CH₃NH/Ru(101̄1) | rev-vdW-DF2 (remark: this method missed its lab check) | formation energy (against CH4(g), NH3(g) and H2(g)) -0.17 eV